Computed values

ordered In0.6Al0.4P0.2Sb0.8 in Cm, monoclinic, shear strain of +4.5% between the [010] and [001] directions by HSE → computed band gap 0.79 eV
PbAgTeF in P4/nmm, tetragonal by r²SCAN → computed band gap 1.23 eV